DFT results

Q: What does RPBE give for a lone Sn ad-atom on Pd(100) (remark: the same calculation in r2SCAN+rVV10 missed its lab check on barriers; the program warned about an electronic state; the slab's magnetism may be an artefact)?
A: The Ea for exchange with a surface atom is 0.713 eV.

Task: estimate the PBEsol result for a lone Pd ad-atom on Mo(100) (remark: the same calculation in r2SCAN+rVV10 missed its lab check on barriers; probably depends on the cell's size).
Answer: Ea for exchange with a surface atom 0.901 eV

Q: What does RPBE give for a single Cr adatom on Rh(100) (remark: the same calculation in r2SCAN+rVV10 missed its lab check on barriers; may be too low, as the atom has already sunk at this saddle; functionals disagree on its spin)?
A: The Ea for exchange with a surface atom is 0.763 eV.

Task: estimate the r²SCAN+rVV10 result for a single adatom of W on Al(111) with one quarter of its top-layer sites taken by Cu (remark: not checked against measurements; the adatom is metastable, as it's lower once it enters or rearranges the surface; it may sink or react before it hops; a lower route may have been missed; the added element's arrangement is assumed).
Answer: Ea for exchange with a surface atom 0.252 eV